Calculated properties

Si solute at the Σ9(221)[1-10] STGB in bcc Mo, one solute per 0.89 nm² of GB, occupying the most loosely packed Mo site
functional: DFT-r2SCAN
remark: this method missed its lab check
impurity segregation energy with respect to the substitutional position in bulk Mo (negative = attractive): 0.07 eV

OH-terminated α-cristobalite SiO2(101) with 4.9 single Si-OH groups per nm², band of the Si-O stretch of OH bonded to Si (mixed with the bend of OH bonded to Si; motion of the slab's own bonds; 3 modes per cell) at the reacting site before the step O-H* + SiMe2(NMe2)2 → O-SiMe2(NMe2)* + HNMe2, 1.6 nm² per periodic cell
functional: r2SCAN+rVV10
remark: such values missed their lab check in r2SCAN+rVV10
intensity-weighted ⟨ν̃_harm⟩: 906 cm^-1
harmonic freq. (deuterated, H → D): 904 cm^-1

C–C bond cleavage (C2* → 2 C*) on the Si-terminated (10-12) surface of NbSi2
functional: optB88-vdW//rev-vdW-DF2
remark: the same calculation in rev-vdW-DF2 missed its lab check; the saddle has no imaginary mode on a rigid slab
activation energy (E_a) relative to the adsorbed reactant state: 1.33 eV

zinc-blende gallium phosphide, tungsten-for-gallium substitution (WGa), total spin moment of 1 μB in the 0 charge state and 0 μB in the -1 charge state
functional: DD-r2SCAN
remark: such barriers missed their lab check, and real ones can be far lower
E_b,n (classical, CC diagram, q = 0 before capture): 1.59 eV
Marcus barrier for electron capture in charge state 0: 1.57 eV

Co at the Mo(110)/TaN(0001) coincidence interface with Ta-terminated WC-type TaN, areal solute density 1/1.05 nm⁻², commensurate 15:14 surface cells, θ = 0.4°, ε(TaN) = 1.4%, -0.7%
functional: RPBE
remark: not checked against measurements; an idealized interface, with no sites tried inside the TaN
solute binding energy at the most stable site relative to a substitutional site in bulk Mo, negative if bound: -0.36 eV

Sn(NMe2)4 adsorbed on fluorinated monoclinic HfO2(-111), with 18.3 F per nm², adsorbed as the whole molecule, 0.76 per square nanometre
functional: HSE06-D3//r2SCAN+rVV10
remark: not checked against measurements; the surface is metastable, as it has a lower form; a bond of the surface opens
adsorption energy E_ads (negative = exothermic): -2.62 eV

4H-silicon carbide, phosphorus-for-silicon substitution adjacent to a silicon monovacancy (PSi–VSi), 4H polytype, charge -2, spin 1/2, on the hexagonal site of Si and the quasi-cubic site of Si, about C1 symmetry, nucleus: Si with 4 C at 1.83 to 1.91 Å, 1.83 Å from the atom with the most spin, the higher in isotropic coupling's size of 2 such
functional: DFT-HSE06
remark: the isotropic part lacks core polarization
isotropic ²⁹Si hyperfine parameter A_iso: 30.8 MHz
²⁹Si anisotropic hyperfine parameter b (with A∥ = a + 2b): 1.14 MHz

Si (silicon) in No. 227, Si recoil, primary knock-on atom with 4 bonds to Si, given 14.3 eV of kinetic energy along [0.77 -1 0.16], 43° from head-on with a bonded neighbor, aimed 0.7 Å wide of the Si atom 3.8 Å ahead, one 144-atom simulation at 0 K
functional: RPBE on r2SCAN geometries
remark: not checked against measurements
excess potential energy ΔE_pot over the pristine lattice at the trajectory's highest-energy snapshot: 10.86 eV

reaction CH2CH* + O* → C2H2* + OH* on the Co(0001) surface
functional: r2SCAN+rVV10//rev-vdW-DF2
remark: not checked against measurements
reaction energy with each species adsorbed separately: -0.81 eV

a regular O atom near the interface of HfO2/SiO2 on Si(001), 1.3 Å into the amorphous SiO2 from interface 1, the upper (001) face of Si against SiO2, total charge +1, reaction: H in a bond of the channel → H on the interface's O
functional: r2SCAN + harmonic transition-state theory
remark: one path at one site in one model; the reactants have a lower arrangement; only H's modes are counted; no tunnelling; not checked against measurements
ratio of forward rate constants for H and D, k_f(H)/k_f(D), at 125 °C: 2.2
ratio of forward rate constants for H and D, k_f(H)/k_f(D), at 400 °C: 1.7

Cr dopant on the Al sublattice at the (10-10)-plane 180° domain wall in wurtzite AlN, zigzag IDB*, defect charge 0 e, 1 defect/93 Å² of domain wall
functional: PBEsol on r2SCAN+rVV10 geometries
remark: not checked against measurements
binding energy between defect and domain wall, E_b > 0 for attraction: 0.242 eV
magnitude of the energy change of the defect from one domain to the other: 0.000 eV

H on the O sublattice at the 180° domain boundary on (100) in polar orthorhombic HfO2 (Pca2_1, No. 29), with the tetragonal pattern reversed and the polar layers in register, charge +1, defect at (0.25, 0.75, 0.25) of the non-polar parent's cell, 3-fold O site, one defect per 51 Å² of wall, wall moving with oxygen crossing the cation plane
functional: LDA on r2SCAN+rVV10 geometries
remark: not checked against measurements; the wall slides freely from some places; uncorrected for its images' field, which can attract the wall
overall DW propagation barrier across the defect site (easier direction): 0.519 eV
largest overall uphill energy for the domain wall to get past the defect, harder of the two directions: 0.534 eV